Simulation summary

A (210)-oriented surface of TiCoP (Pnma) (P-terminated, with Ti beneath) was studied in DFT-r2SCAN, where its surface energy γ equals 2.12 J/m².

Within r2SCAN+U, a (001)-oriented surface of Ba₂MnTaO₆ (I4/mmm) (terminated by a half-occupied layer of Ba, with O beneath) is found to have a surface energy γ of 1.11 J/m².

A (111)-oriented surface of La₂NiScO₆ (P2₁/c) (terminated by 4 O, with O beneath) was studied in r2SCAN+U, where its surface energy γ equals 1.08 J/m².

Within DFT-r2SCAN, a (110)-oriented surface of CaSiP₂ (I4̄2d) (P-terminated, with CaSi beneath) is found to have a surface energy γ of 0.73 J/m².

Within DFT-r2SCAN, a (101̄1)-oriented surface of Gd₆IrO₁₂ (R3̄) (O-terminated, with O and Gd beneath) is found to have a surface energy γ of 1.43 J/m².

The (110) surface of DyP (Fm-3m) (ending in half a plane of DyP over DyP) was studied in DFT-r2SCAN, where its surface energy γ equals 1.30 J/m².

A (110)-oriented surface of antifluorite potassium telluride (K₂Te-terminated, with K₂Te beneath) was studied in r2SCAN+rVV10, where its surface energy γ equals 0.29 J/m².

Within r2SCAN+U, a (132)-oriented surface of MnFe₃O₅ (Cmcm) (terminated by O (out of FeO), with Fe (out of FeO) and O beneath) is found to have a surface energy γ of 1.06 J/m².

Within r2SCAN+rVV10, a (102)-oriented surface of BiInS₃ (Pnma) (S-terminated, with Bi beneath) is found to have a surface energy γ of 0.46 J/m².

A (101̄0)-oriented surface of Y₇Rh₃ (P6₃mc) (Y-terminated, with 2 Y beneath) was studied in DFT-r2SCAN, where its surface energy γ equals 1.05 J/m².

Within r2SCAN+rVV10, a (001)-oriented surface of Y₃Se₄ (C2/m) (Se-terminated, with Y beneath) is found to have a surface energy γ of 0.62 J/m².

A (100)-oriented surface of SrMgPt (Pnma) (Sr-terminated, with Mg beneath) was studied in DFT-r2SCAN, where its surface energy γ equals 0.84 J/m².

A (111̄)-oriented surface of Ca₂Ir₂Si (C2/c) (Ca-terminated, with Si beneath) was studied in DFT-r2SCAN, where its surface energy γ equals 1.08 J/m².

A (101̄0)-oriented surface of MgZn2-type TbTc₂ (Tb₂Tc-terminated, with 2 Tc beneath) was studied in DFT-r2SCAN, where its surface energy γ equals 1.74 J/m².

A (110)-oriented surface of YNi₄Al₈ (I4/mmm) (terminated by a half-occupied layer of YNi₂, with 2 Al beneath) was studied in DFT-r2SCAN, where its surface energy γ equals 2.09 J/m².

Within DFT-r2SCAN, the (201) surface of Tm2Au2In (P4/mbm) (ending in Au over Tm) is found to have a surface energy γ of 1.11 J/m².

Within r2SCAN+U, a (112̄0)-oriented surface of 2H-silver cobalt oxide (P6₃/mmc) (AgCoO₂-terminated, with AgCoO₂ beneath) is found to have a surface energy γ of 1.72 J/m².

Within DFT-r2SCAN, a (100)-oriented surface of antiperovskite Ca₃PbO (Pm3̄m) (terminated by a half-occupied layer of Ca₂O, with CaPb beneath) (remark: The ionisation energy lies outside the usual range, so it may be wrong) is found to have a surface energy γ of 1.06 J/m².

Within r2SCAN+rVV10, a (100)-oriented surface of SrSe₂F₁₀ (C2/c) (F-terminated, with F and Se beneath) is found to have a surface energy γ of 0.18 J/m².

Within DFT-r2SCAN, a (101̄0)-oriented surface of D019 yttrium trialuminide (P6₃/mmc) (Y-terminated, with Al beneath) is found to have a surface energy γ of 1.14 J/m².

A (101̄)-oriented surface of Cs₂RbCo(CN)₆ (P2₁/c) (terminated by N (out of CN₂), with CN (out of CN₂) and N beneath) was studied in DFT-r2SCAN, where its surface energy γ equals 0.22 J/m².

A (100)-oriented surface of BaY₂NiO₅ (Immm) (BaY₂NiO₅-terminated, with BaY₂NiO₅ beneath) was studied in r2SCAN+U, where its surface energy γ equals 1.34 J/m².

A (110)-oriented surface of gadolinium monotelluride (GdTe) (Fm3̄m) (GdTe-terminated, with GdTe beneath) was studied in r2SCAN+rVV10, where its surface energy γ equals 0.96 J/m².

Within DFT-r2SCAN, the (101) surface of LaCu2Si2 (I4/mmm) (ending in half a plane of La over Cu) is found to have a surface energy γ of 1.50 J/m².

Within DFT-r2SCAN, a (213̄0)-oriented surface of zinc(II) oxide (ZnO) (P6₃mc) (terminated by ZnO (out of Zn₃O₃), with Zn₂O₂ (out of Zn₃O₃) and Zn₂O₂ beneath) is found to have a surface energy γ of 1.27 J/m².

A (011̄5)-oriented surface of 3R-copper indium oxide (terminated by a half-occupied layer of InO₂, with Cu beneath) was studied in DFT-r2SCAN, where its surface energy γ equals 1.20 J/m².

A (100)-oriented surface of Ba₂Al₂S₅ (C2/c) (S-terminated, with S and Ba beneath) was studied in r2SCAN+rVV10, where its surface energy γ equals 0.52 J/m².

Within r2SCAN+U, the (010) surface of SrMnO3 (C2221) (ending in half a plane of Sr2O2 over 2 O) is found to have a surface energy γ of 1.08 J/m².

Within r2SCAN+rVV10, a (011)-oriented surface of C₂₀H₂₆MnN₄O₁₂S₂ (P1̄) (H-terminated, with H₂O and 2 O beneath) is found to have a surface energy γ of 0.21 J/m².

A (110)-oriented surface of cubic tin monotelluride (terminated by a half-occupied layer of SnTe, with SnTe beneath) was studied in r2SCAN+rVV10, where its surface energy γ equals 0.41 J/m².

Within DFT-r2SCAN, a (202̄1)-oriented surface of MnPdSi (P6̄2m) (terminated by a half-occupied layer of Pd, with MnSi, pattern: 1 of 2 that end so beneath) is found to have a surface energy γ of 1.51 J/m².

A (010)-oriented surface of LaZn₂Al (Cmcm) (La-terminated, with 2 Zn beneath) was studied in DFT-r2SCAN, where its surface energy γ equals 1.11 J/m².